Relaxed structures from a DFT study of Te on Sb's site at the Sb core of the 90° Shockley partial in AlSb (F-43m)

They can include metastable forms and reference structures, such as a clean host or a free molecule. Learned potentials proposed many of the starting structures, and made any amorphous part.

The defect in the dipole's cell (Al288Sb287Te, charge -1), relaxed in r2SCAN:
576
Lattice="21.3824 -21.4636 0.0156 23.9224 21.4636 -0.0279 0 0 17.4789" pbc="T T T"
Al 24.745 -17.434 0.012
Sb 24.634 -14.756 0.01
Al 19.596 -13.852 0.01
Al 27.121 -13.816 0.006
Sb 11.952 -11.192 0.015
Sb 19.561 -11.172 0.01
Sb 27.089 -11.153 0.008
Al 22.089 -10.281 0.01
Sb 22.124 -7.604 0.015
Sb 29.616 -7.617 0.012
Al 32.125 -6.754 0.033
Al 9.372 -6.671 0.014
Al 17.091 -6.697 0.004
Al 24.647 -6.701 0.013
Sb 32.162 -4.092 0.036
Sb 9.278 -3.992 0.017
Sb 17.223 -4.02 0.002
Sb 24.769 -4.026 0.02
Al 4.177 -3.12 0.007
Al 19.79 -3.132 0.01
Al 27.29 -3.11 0.01
Sb 20.161 -0.471 0.007
Sb 27.633 -0.448 0.01
Al 1.239 0.454 0.016
Al 22.689 0.454 -0.001
Sb 23.025 3.12 0.01
Sb 30.637 3.076 0.01
Sb 38.579 3.088 0.003
Sb 15.634 3.26 -0.001
Al 25.564 4.031 0.011
Al 18.127 4.076 0.009
Sb 33.316 6.605 0.016
Sb 18.203 6.731 0.009
Sb 25.687 6.709 0.008
Al 20.704 7.612 0.004
Al 28.223 7.6 0.013
Al 35.854 7.555 -0.011
Sb 13.211 10.261 -0.015
Sb 20.727 10.28 0.001
Sb 28.264 10.281 0.002
Al 15.716 11.126 0.018
Al 23.23 11.184 -0.006
Al 30.799 11.17 0.008
Sb 15.69 13.787 0.048
Sb 23.19 13.86 -0.016
Sb 30.772 13.857 -0.009
Al 18.184 14.675 -0.019
Al 25.7 14.759 -0.016
Sb 3.789 -0.453 0.089
Al 8.663 0.432 0.062
Al 33.253 3.882 0.053
Al 34.674 -3.305 0.182
Al 15.095 0.671 0.325
Sb 35.149 -0.691 0.653
Al 12.731 0.661 1.408
Sb 37.819 -0.662 1.907
Sb 13.322 -3.895 2.022
Al 13.261 -6.601 2.117
Sb 31.246 -0.484 2.146
Al 42.819 0.477 2.143
Sb 11.938 3.172 2.062
Al 7.067 4.079 2.142
Al 9.474 7.635 2.125
Sb 18.486 -18.323 2.18
Al 20.999 -17.42 2.191
Sb 20.872 -14.747 2.191
Sb 28.364 -14.723 2.173
Al 15.746 -13.895 2.19
Al 23.385 -13.855 2.193
Sb 15.746 -11.191 2.187
Sb 23.343 -11.18 2.192
Sb 30.827 -11.178 2.173
Al 33.347 -10.359 2.187
Al 18.287 -10.284 2.197
Al 25.852 -10.274 2.196
Al 10.692 -10.24 2.203
Sb 33.335 -7.715 2.193
Sb 18.329 -7.595 2.206
Sb 25.879 -7.603 2.197
Sb 10.708 -7.525 2.196
Al 20.873 -6.707 2.202
Al 28.391 -6.714 2.193
Sb 5.497 -3.996 2.201
Sb 21.003 -4.027 2.213
Sb 28.482 -4.041 2.195
Al 38.25 -3.292 2.164
Al 30.994 -3.163 2.215
Al 15.969 -3.071 2.167
Al 23.546 -3.116 2.203
Al 8.023 -3.042 2.241
Sb 23.858 -0.447 2.212
Al 19.042 0.437 2.229
Al 5.109 0.46 2.249
Al 26.401 0.473 2.177
Sb 4.607 3.116 2.18
Sb 19.295 3.111 2.196
Sb 26.816 3.133 2.2
Al 37.165 3.887 2.177
Al 21.804 4.021 2.2
Al 29.397 4.005 2.2
Al 14.383 4.15 2.155
Sb 37.124 6.608 2.17
Sb 21.926 6.697 2.191
Sb 29.494 6.693 2.197
Sb 14.45 6.792 2.187
Al 32.057 7.546 2.21
Al 16.964 7.604 2.192
Al 24.44 7.61 2.192
Sb 16.974 10.26 2.197
Sb 24.483 10.29 2.183
Sb 32.091 10.259 2.189
Al 19.471 11.155 2.186
Al 27.004 11.193 2.184
Sb 19.433 13.823 2.177
Sb 26.981 13.875 2.174
Al 21.924 14.736 2.171
Al 29.507 14.784 2.178
Sb 21.809 17.409 2.154
Al 24.296 18.327 2.155
Sb 23.95 21 2.165
Al 35.831 -6.866 2.281
Sb 16.546 -0.451 2.263
Sb 34.514 3.017 2.291
Sb 35.795 -4.219 2.382
Sb 7.71 -0.368 2.412
Al 33.713 0.443 2.59
Sb 12.773 -0.406 3.941
Al 38.918 0.448 4.172
Sb 14.505 -7.523 4.34
Al 12.166 -3.004 4.267
Sb 41.506 -0.462 4.251
Al 30.084 0.451 4.315
Sb 15.55 3.111 4.321
Sb 38.561 3.107 4.335
Al 41.102 4.026 4.329
Al 10.736 4.119 4.271
Sb 10.719 6.776 4.298
Sb 25.569 17.42 4.342
Al 20.551 18.333 4.326
Sb 22.256 -18.334 4.375
Al 24.756 -17.432 4.382
Sb 17.065 -14.759 4.368
Sb 24.629 -14.762 4.378
Al 19.596 -13.862 4.374
Al 27.128 -13.864 4.374
Sb 11.957 -11.188 4.383
Sb 19.564 -11.182 4.376
Sb 27.075 -11.198 4.376
Al 22.091 -10.288 4.378
Al 29.579 -10.325 4.364
Al 14.485 -10.234 4.362
Sb 29.571 -7.673 4.376
Sb 22.129 -7.611 4.38
Al 32.091 -6.892 4.378
Al 17.07 -6.661 4.389
Al 24.649 -6.703 4.381
Al 9.454 -6.546 4.386
Sb 32.077 -4.259 4.371
Sb 39.487 -4.103 4.372
Sb 17.165 -3.973 4.403
Sb 24.772 -4.028 4.383
Sb 9.484 -3.813 4.392
Al 4.152 -3.133 4.375
Al 19.756 -3.111 4.397
Al 27.293 -3.125 4.379
Sb 3.787 -0.462 4.373
Sb 27.572 -0.452 4.375
Al 15.273 0.423 4.422
Al 1.264 0.462 4.351
Al 22.68 0.457 4.429
Sb 23.033 3.124 4.388
Sb 30.651 3.092 4.408
Sb 8.241 3.257 4.36
Al 18.054 3.999 4.372
Al 25.569 4.039 4.382
Sb 33.317 6.634 4.426
Sb 18.17 6.673 4.374
Sb 25.698 6.721 4.377
Al 13.214 7.641 4.37
Al 20.676 7.576 4.374
Al 28.235 7.62 4.375
Al 35.865 7.561 4.363
Sb 20.713 10.249 4.366
Sb 13.207 10.288 4.377
Sb 28.289 10.31 4.367
Al 15.73 11.098 4.392
Al 23.216 11.166 4.368
Al 30.829 11.218 4.365
Sb 15.718 13.744 4.42
Sb 23.181 13.842 4.356
Sb 30.84 13.926 4.356
Al 18.187 14.691 4.368
Al 25.689 14.745 4.356
Sb 20.131 -0.449 4.478
Al 33.278 3.926 4.48
Al 34.506 -3.318 4.555
Al 8.826 0.666 4.698
Sb 33.993 -0.695 5.066
Al 11.184 0.653 5.785
Sb 31.374 -0.663 6.36
Sb 37.94 -0.511 6.406
Al 42.78 0.459 6.449
Sb 11.91 3.168 6.439
Sb 18.462 -18.336 6.546
Sb 15.77 -11.154 6.543
Sb 30.83 -11.18 6.549
Al 13.258 -6.6 6.547
Sb 13.313 -3.892 6.543
Al 30.96 -3.295 6.549
Al 38.227 -3.194 6.532
Al 14.403 4.039 6.519
Sb 14.433 6.708 6.54
Sb 37.191 6.698 6.544
Al 9.481 7.625 6.501
Sb 19.444 13.797 6.538
Sb 26.968 13.856 6.541
Al 21.925 14.744 6.536
Al 29.493 14.755 6.537
Sb 21.81 17.423 6.514
Al 24.3 18.338 6.524
Sb 23.96 21.015 6.501
Al 20.983 -17.435 6.559
Sb 20.86 -14.758 6.563
Sb 28.362 -14.717 6.576
Al 23.377 -13.866 6.565
Al 15.796 -13.844 6.554
Sb 23.333 -11.19 6.566
Al 18.309 -10.271 6.559
Al 25.842 -10.289 6.56
Al 33.34 -10.329 6.578
Al 10.695 -10.24 6.568
Sb 33.332 -7.68 6.587
Sb 18.349 -7.591 6.557
Sb 25.863 -7.62 6.568
Sb 10.707 -7.527 6.568
Al 35.844 -6.865 6.609
Al 28.377 -6.753 6.565
Al 20.891 -6.704 6.566
Sb 28.444 -4.089 6.571
Sb 5.47 -4.032 6.552
Sb 21.026 -4.03 6.566
Al 7.983 -3.066 6.558
Al 23.57 -3.118 6.574
Al 15.926 -3.038 6.612
Sb 23.929 -0.454 6.591
Al 4.895 0.45 6.603
Al 18.826 0.448 6.649
Al 26.453 0.48 6.583
Sb 4.6 3.127 6.558
Sb 19.266 3.106 6.567
Sb 26.814 3.143 6.573
Al 21.789 4.011 6.567
Al 29.378 4.029 6.568
Al 37.276 4.011 6.556
Al 7.07 4.086 6.572
Sb 21.918 6.691 6.562
Sb 29.489 6.712 6.566
Al 16.943 7.565 6.559
Al 24.435 7.599 6.561
Al 32.04 7.594 6.583
Sb 16.972 10.223 6.569
Sb 24.478 10.278 6.554
Sb 32.083 10.292 6.56
Al 19.469 11.131 6.55
Al 27 11.176 6.553
Sb 35.817 -4.217 6.654
Sb 7.381 -0.446 6.656
Sb 34.738 3.083 6.658
Sb 16.215 -0.367 6.785
Al 35.5 0.495 6.884
Sb 11.151 -0.432 8.299
Al 11.795 -3.031 8.628
Al 39.156 0.436 8.565
Al 10.748 4.105 8.637
Sb 22.244 -18.339 8.748
Sb 17.07 -14.749 8.744
Al 27.122 -13.815 8.747
Sb 27.091 -11.151 8.748
Al 14.498 -10.264 8.734
Al 29.603 -10.277 8.734
Sb 14.541 -7.57 8.709
Al 17.097 -6.692 8.747
Sb 39.487 -4.133 8.691
Sb 17.23 -4.015 8.745
Al 4.175 -3.12 8.749
Sb 27.774 -0.451 8.699
Sb 41.664 -0.47 8.67
Al 30.369 0.451 8.694
Sb 8.304 3.122 8.726
Sb 30.695 3.114 8.726
Sb 38.586 3.079 8.727
Sb 15.632 3.261 8.74
Al 41.107 4.034 8.718
Sb 10.711 6.759 8.684
Al 13.216 7.608 8.724
Al 20.701 7.616 8.746
Al 35.871 7.574 8.732
Sb 13.207 10.261 8.737
Sb 20.725 10.283 8.744
Sb 28.265 10.278 8.744
Al 23.229 11.187 8.736
Sb 23.188 13.863 8.726
Sb 30.772 13.859 8.733
Al 18.189 14.669 8.714
Al 25.699 14.761 8.726
Sb 25.583 17.437 8.713
Al 20.555 18.312 8.701
Al 24.744 -17.434 8.754
Sb 24.634 -14.756 8.751
Al 19.599 -13.852 8.751
Sb 11.959 -11.178 8.756
Sb 19.565 -11.17 8.751
Al 22.093 -10.278 8.753
Sb 22.132 -7.599 8.757
Sb 29.622 -7.61 8.752
Al 32.136 -6.751 8.769
Al 9.372 -6.671 8.756
Al 24.657 -6.697 8.758
Sb 32.192 -4.077 8.77
Sb 9.278 -3.991 8.759
Sb 24.791 -4.017 8.763
Al 19.799 -3.127 8.758
Al 27.323 -3.112 8.762
Sb 3.783 -0.453 8.831
Sb 20.178 -0.466 8.759
Al 8.662 0.432 8.804
Al 1.23 0.453 8.76
Al 22.713 0.453 8.765
Sb 23.029 3.122 8.755
Al 33.302 3.947 8.796
Al 25.567 4.031 8.761
Al 18.124 4.079 8.753
Sb 18.201 6.734 8.752
Sb 25.688 6.709 8.751
Sb 33.325 6.652 8.756
Al 28.226 7.595 8.757
Al 15.724 11.094 8.751
Al 30.798 11.172 8.75
Sb 15.709 13.744 8.769
Al 34.722 -3.307 8.882
Al 15.091 0.673 9.068
Sb 35.283 -0.691 9.277
Al 12.728 0.662 10.149
Sb 37.893 -0.666 10.624
Sb 13.323 -3.894 10.762
Sb 11.936 3.172 10.803
Sb 18.481 -18.325 10.925
Al 20.995 -17.421 10.933
Sb 20.872 -14.747 10.933
Sb 28.365 -14.719 10.915
Al 15.751 -13.894 10.931
Al 23.386 -13.852 10.934
Sb 15.75 -11.189 10.927
Sb 23.348 -11.177 10.934
Sb 30.825 -11.17 10.917
Al 18.292 -10.281 10.938
Al 25.858 -10.267 10.938
Al 33.338 -10.338 10.935
Al 10.695 -10.24 10.947
Sb 18.337 -7.591 10.947
Sb 25.893 -7.595 10.94
Sb 10.709 -7.524 10.937
Al 20.883 -6.701 10.945
Al 28.406 -6.7 10.937
Al 13.262 -6.6 10.858
Sb 5.494 -3.996 10.942
Sb 28.516 -4.025 10.948
Al 38.269 -3.306 10.893
Al 15.969 -3.069 10.907
Sb 23.957 -0.446 10.946
Al 26.543 0.451 10.929
Al 42.789 0.471 10.887
Sb 4.606 3.118 10.921
Sb 19.295 3.115 10.937
Sb 26.843 3.124 10.933
Al 37.18 3.881 10.912
Al 21.804 4.025 10.941
Al 7.066 4.082 10.883
Al 14.381 4.151 10.896
Sb 37.133 6.605 10.908
Sb 21.925 6.701 10.932
Sb 29.507 6.677 10.933
Sb 14.449 6.793 10.93
Al 9.473 7.641 10.867
Al 16.963 7.605 10.937
Al 24.44 7.612 10.934
Sb 16.973 10.26 10.946
Sb 24.482 10.291 10.924
Sb 32.092 10.265 10.933
Al 19.468 11.161 10.928
Al 27.004 11.193 10.925
Sb 19.428 13.83 10.921
Sb 26.979 13.875 10.915
Al 21.919 14.741 10.912
Al 29.505 14.784 10.92
Sb 21.8 17.414 10.895
Al 24.288 18.33 10.896
Sb 23.929 21.002 10.906
Sb 33.325 -7.687 10.952
Al 35.846 -6.916 10.989
Sb 21.024 -4.02 10.954
Al 31.036 -3.152 10.963
Al 23.574 -3.11 10.95
Al 8.02 -3.041 10.982
Sb 31.339 -0.477 10.977
Sb 16.546 -0.45 11.002
Al 19.04 0.441 10.969
Al 5.105 0.461 10.99
Sb 34.529 3.039 11.02
Al 29.422 3.983 10.951
Al 32.061 7.555 10.96
Sb 35.835 -4.286 11.055
Al 33.821 0.443 11.143
Sb 7.706 -0.368 11.153
Sb 12.77 -0.407 12.679
Al 12.165 -3.004 13.006
Sb 41.486 -0.461 13.011
Al 38.877 0.416 12.971
Al 10.736 4.123 13.011
Sb 10.72 6.779 13.038
Sb 22.256 -18.331 13.116
Al 24.757 -17.426 13.122
Sb 17.06 -14.768 13.11
Sb 24.635 -14.753 13.118
Al 19.592 -13.864 13.116
Al 27.134 -13.848 13.115
Sb 11.96 -11.197 13.123
Sb 19.566 -11.183 13.116
Sb 27.091 -11.177 13.118
Al 22.094 -10.285 13.118
Al 29.594 -10.287 13.107
Al 14.485 -10.237 13.102
Sb 22.14 -7.607 13.121
Sb 29.602 -7.626 13.124
Sb 14.506 -7.525 13.079
Al 32.11 -6.777 13.135
Al 17.07 -6.662 13.127
Al 24.663 -6.693 13.125
Al 9.453 -6.547 13.127
Sb 39.475 -4.092 13.127
Sb 17.169 -3.973 13.139
Sb 24.805 -4.019 13.128
Sb 9.483 -3.814 13.131
Al 4.146 -3.132 13.115
Al 19.761 -3.11 13.13
Al 27.334 -3.106 13.146
Sb 3.777 -0.46 13.112
Sb 27.716 -0.448 13.147
Al 1.251 0.463 13.091
Al 22.707 0.452 13.142
Sb 15.55 3.111 13.059
Sb 23.042 3.121 13.119
Sb 38.546 3.084 13.082
Sb 8.242 3.259 13.099
Al 18.053 4.004 13.112
Al 25.583 4.028 13.118
Al 41.087 4.014 13.074
Sb 18.169 6.678 13.119
Sb 25.703 6.712 13.111
Al 35.869 7.55 13.105
Al 13.214 7.648 13.11
Al 20.674 7.581 13.114
Al 28.241 7.61 13.111
Sb 13.206 10.296 13.116
Sb 20.711 10.254 13.107
Sb 28.291 10.303 13.103
Al 15.728 11.111 13.139
Al 23.214 11.169 13.108
Al 30.829 11.217 13.109
Sb 23.177 13.846 13.097
Sb 30.84 13.925 13.098
Al 18.179 14.702 13.112
Al 25.685 14.747 13.095
Sb 25.563 17.422 13.083
Al 20.542 18.337 13.072
Sb 32.114 -4.12 13.173
Al 34.61 -3.336 13.209
Te 34.989 -0.717 13.193
Sb 20.149 -0.449 13.202
Al 15.27 0.423 13.158
Sb 30.66 3.076 13.162
Al 33.263 3.912 13.218
Sb 33.324 6.624 13.165
Sb 15.71 13.758 13.169
Al 30.295 0.396 13.295
Al 8.826 0.668 13.437
Al 11.185 0.655 14.524
Al 42.771 0.457 15.201
Sb 11.911 3.169 15.177
Al 9.483 7.633 15.239
Sb 23.954 21.016 15.246
Sb 18.457 -18.336 15.29
Al 20.979 -17.433 15.299
Sb 20.863 -14.755 15.303
Sb 28.365 -14.712 15.314
Al 15.778 -13.865 15.294
Al 23.38 -13.859 15.304
Sb 15.761 -11.171 15.282
Sb 23.342 -11.181 15.305
Sb 30.833 -11.171 15.287
Al 18.301 -10.28 15.298
Al 25.852 -10.269 15.299
Al 33.34 -10.309 15.312
Al 10.694 -10.246 15.306
Sb 33.33 -7.657 15.324
Sb 18.345 -7.598 15.295
Sb 25.888 -7.597 15.31
Sb 10.707 -7.531 15.306
Al 20.887 -6.708 15.302
Al 28.403 -6.698 15.311
Al 13.257 -6.603 15.285
Sb 5.469 -4.031 15.289
Sb 21.023 -4.033 15.299
Sb 28.522 -4.031 15.33
Sb 13.312 -3.895 15.28
Al 38.231 -3.162 15.298
Al 7.982 -3.066 15.296
Al 23.567 -3.121 15.304
Al 15.925 -3.04 15.346
Sb 23.925 -0.457 15.312
Sb 37.92 -0.484 15.266
Al 4.896 0.452 15.338
Al 26.453 0.466 15.3
Sb 4.603 3.129 15.295
Sb 19.269 3.104 15.301
Sb 26.817 3.134 15.309
Al 14.405 4.039 15.256
Al 21.793 4.008 15.298
Al 29.383 4.028 15.319
Al 37.235 3.957 15.3
Al 7.071 4.091 15.311
Sb 14.435 6.708 15.275
Sb 21.92 6.689 15.297
Sb 29.488 6.711 15.305
Sb 37.172 6.657 15.288
Al 16.941 7.576 15.303
Al 24.438 7.596 15.294
Al 32.042 7.579 15.325
Sb 16.966 10.237 15.319
Sb 24.479 10.276 15.289
Sb 32.085 10.281 15.3
Al 19.466 11.137 15.292
Al 27 11.174 15.288
Sb 19.437 13.803 15.281
Sb 26.968 13.854 15.277
Al 21.919 14.746 15.278
Al 29.492 14.756 15.276
Sb 21.803 17.425 15.26
Al 24.293 18.339 15.266
Al 35.835 -6.821 15.356
Sb 35.809 -4.164 15.413
Al 31.009 -3.044 15.35
Sb 31.698 -0.486 15.383
Sb 7.381 -0.445 15.393
Al 18.828 0.446 15.37
Sb 34.688 3 15.384
Sb 16.216 -0.368 15.517
Al 35.334 0.38 15.613
Sb 11.153 -0.432 17.037
Sb 14.536 -7.578 17.447
Sb 39.479 -4.129 17.448
Al 11.796 -3.031 17.366
Sb 41.666 -0.471 17.431
Al 30.194 0.404 17.351
Al 39.164 0.45 17.381
Al 10.75 4.106 17.375
Sb 10.713 6.76 17.42
Sb 25.586 17.435 17.449
Sb 22.246 -18.338 17.485
Sb 17.066 -14.747 17.484
Al 14.49 -10.273 17.471
Al 29.6 -10.28 17.472
Sb 8.306 3.122 17.464
Al 41.101 4.038 17.459
Al 13.219 7.608 17.457
Al 20.549 18.312 17.452
